DFT results

We ran MEAM (force field) on Co2Cu5 (space group R-3m) (remark: without LO-TO splitting) and found that its highest phonon wavenumber at q = 0 (without LO–TO splitting) is 257 cm^-1.
When Zr3NbCu2 (space group #123) is calculated with PBEsol (remark: without LO-TO splitting), the highest phonon wavenumber at q = 0 (without LO–TO splitting) is 222 cm^-1.
When KLi2SbSe4 (space group #121) is calculated with PET-OMAD-S (machine-learned potential) (remark: without LO-TO splitting), the highest phonon wavenumber at q = 0 (without LO–TO splitting) is 303 cm^-1.
When Nb4B2SnS (space group #187) is calculated with PBEsol (remark: without LO-TO splitting), the highest phonon wavenumber at q = 0 (without LO–TO splitting) is 661 cm^-1.
When MgZr4Rh5 (space group #123) is calculated with SevenNet-0 (machine-learned potential) (remark: doubtful: it relaxed to a cell whose proportions differ from the given one's by over 8%; without LO-TO splitting), the highest phonon wavenumber at q = 0 (without LO–TO splitting) is 264 cm^-1.
When Co4PtNi3 (space group #160) is calculated with EAM (force field) (remark: without LO-TO splitting), the highest phonon wavenumber at q = 0 (without LO–TO splitting) is 311 cm^-1.
We ran PBEsol on Al5P2As2Sb (space group #8) (remark: without LO-TO splitting) and found that its highest phonon wavenumber at q = 0 (without LO–TO splitting) is 420 cm^-1.
We ran PBEsol on W3Si4 (space group #139) (remark: without LO-TO splitting) and found that its highest phonon wavenumber at q = 0 (without LO–TO splitting) is 439 cm^-1.
When ScAuIn (space group #187) is calculated with MACE-MPA-0 (machine-learned potential) (remark: without LO-TO splitting), the highest phonon wavenumber at q = 0 (without LO–TO splitting) is 181 cm^-1.
When ZrMoN (space group #129) is calculated with PBEsol (remark: without LO-TO splitting), the highest phonon wavenumber at q = 0 (without LO–TO splitting) is 564 cm^-1.
We ran PBEsol on Pb4CdSTe4 (space group #166) (remark: without LO-TO splitting) and found that its highest phonon wavenumber at q = 0 (without LO–TO splitting) is 185 cm^-1.
We ran EAM (force field) on Ag5Cu (space group #123) (remark: without LO-TO splitting) and found that its highest phonon wavenumber at q = 0 (without LO–TO splitting) is 192 cm^-1.
When PdIn2 (space group I4/mcm) is calculated with PBEsol (remark: without LO-TO splitting), the highest phonon wavenumber at q = 0 (without LO–TO splitting) is 208 cm^-1.
When MnCuGa (space group P-6m2) is calculated with PBEsol (remark: without LO-TO splitting), the highest phonon wavenumber at q = 0 (without LO–TO splitting) is 273 cm^-1.
We ran PBEsol on Mg3YSc3 (space group #176) (remark: without LO-TO splitting) and found that its highest phonon wavenumber at q = 0 (without LO–TO splitting) is 230 cm^-1.
We ran SevenNet-0 (machine-learned potential) on LaRhPdSbAs (space group #129) (remark: without LO-TO splitting) and found that its highest phonon wavenumber at q = 0 (without LO–TO splitting) is 197 cm^-1.